Q: What does PET-OMat-S (machine-learned potential) give for Ru<sub>2</sub>Fe<sub>4</sub>CoNi<sub>5</sub> (space group I4mm)?
A: The volume is 11.7 Å³ per atom.

Task: estimate the WC result for HfTi<sub>3</sub>Si<sub>4</sub> (space group Pmmm).
Answer: density of states within about 0.4 eV of the Fermi level 0.567 states/eV per atom

Task: estimate the PBE result for TaW (010) (space group Cmmm) (9.1 Å slab) (remark: doubtful: it includes the strain energy of another functional's geometry).
Answer: surface energy 2.73 J/m²

Q: What does PBE give for an isolated sheet of WMoTe<sub>3</sub>S (remark: doubtful)?
A: The ionization energy is 5.12 eV.

Task: estimate the RPBE result for Al<sub>4</sub>As<sub>3</sub>P (space group P-43m) (remark: doubtful: it includes the strain energy of another functional's geometry).
Answer: energy of mixing from AlAs and AlP in the F-43m structure 5.993 meV/atom

Task: estimate the r2SCAN result for TiVO<sub>4</sub> (010) (space group Pc) (13.7 Å slab).
Answer: work function 5.67 eV

Task: estimate the PBE result for the (110) surface of Mo2CoNi (space group Pmmm) (8.6 Å film).
Answer: mean distance to the nearest neighbour 2.543 Å, distance between the film's outermost nuclei 6.393 Å and shortest distance between two atoms 2.502 Å

Q: What does PBE give for the (100) surface of Pb5Se3Te2 (space group C2/m) (12.7 Å film)?
A: The ionization energy is 4.78 eV.